DFT results

According to SCAN, TiSi$_{2}$O$_{6}$ (C222, orthorhombic) (P2 ordering, 33% unlike pairs) (remark: doubtful: it includes the strain energy of another functional's geometry) has a configurational energy relative to the ordered C222 structure containing 67% unlike pairs of 13.05 meV per atom.